Simulation summary

formula, space group, case, theory, result
NaLi3SiO4, I4/m, -, r²SCAN, total magnetic moment per atom 0.00 μB/atom
Cu4Ge, I4/m, (100) surface, r²SCAN, work function 4.30 eV